Crystal	System	Method	Remark	Initial-state O 1s core-level binding energy shift relative to the O average in the defect-free film [eV]	Initial-state O 1s core-level binding energy shift relative to the same atom in the defect-free structure [eV]
amorphous InGaZnO_x (In/Ga/Zn molar ratio 1/2/1)	O atom (bonded to 2 In, 1 Ga and 1 Zn; 3.42 Å from the defect) at interstitial H (charge +1; as a hydroxyl; nearest metals Zn at 2.4 Å, Zn at 2.5 Å, Zn at 2.7 Å, Ga at 3.1 Å and Ga at 3.1 Å)	r²SCAN	not checked against measurements; a learned potential made the glass; without the cell's charged background, about 0.2 eV higher per unit of positive charge; with the core hole its sign may differ	0.26	-0.04